Computed values

compound, case, method, remark, result
clean Ru(0001) surface, "reaction Ru(dmpd)2 → C14H21Ru* + H* (by C-H scission; Ru(dmpd)2 = bis(2,4-dimethylpentadienyl)ruthenium) at a full inhibitor layer of aniline (bound by aniline → C6H6N* + ½ H2; 1.9 per nm²), in-plane cell area 1.57 nm²", r²SCAN+rVV10, -, Bader charge on the reacting C atom in the transition state -0.29 e; Bader charge on the reacting H atom in the transition state -0.04 e
clean Mo(110) surface, "reaction MoCp2H2 → C10H11Mo* + H* (by C-H scission; MoCp2H2 = bis(cyclopentadienyl)dihydridomolybdenum) at a full inhibitor layer of (dimethylamino)trimethylsilane (bound by SiMe3(NMe2) → SiC5H14N* + ½ H2; 2.0 per nm²), in-plane cell area 1.54 nm²", r²SCAN+rVV10, "the inhibitors move aside, over an unknown barrier", Bader charge on the reacting C atom in the transition state -0.44 e; Bader charge on the reacting H atom in the transition state -0.21 e
clean W(110) surface, "reaction HfCp(OMe)3 → C8H13HfO3* + H* (by C-H scission; HfCp(OMe)3 = (cyclopentadienyl)trimethoxohafnium) at a full inhibitor layer of acetylacetone (enol) (bound by Hacac → C5H7O2* + ½ H2; 2.7 per nm²), in-plane cell area 1.48 nm²", r²SCAN+rVV10, -, Bader charge on the reacting C atom in the transition state 0.40 e; Bader charge on the reacting H atom in the transition state -0.16 e
otherwise H-terminated 4H-SiC(11-20), "reaction SiHCl3(g) → SiHCl2* + Cl* (dissociative adsorption; SiHCl2 goes to the C atom and Cl to the Si atom) at two bonded surface atoms (bare Si and bare C), in-plane supercell area 1.07 nm²", r²SCAN+rVV10, -, Bader charge on the reacting C atom in the transition state -2.74 e; Bader charge on the reacting Cl atom in the transition state -0.78 e
amorphous SiO2 with 4.1 OH per nm², "reaction [CH2O3S]H* + RuO4 → [CH2O3S]ORuO2(OH)* at a full inhibitor layer of methanesulfonic acid (bound by MeSO3H + OH* → CH3SO3* + H2O; 3.4 per nm²), less one molecule per cell,, 1.45 nm² cell", r²SCAN+rVV10, an unconfirmed saddle; one patch of a glass that a learned potential made; the slab has a lower form, Bader charge on the reacting C atom in the transition state -0.20 e; Bader charge on the reacting H atom in the transition state 0.49 e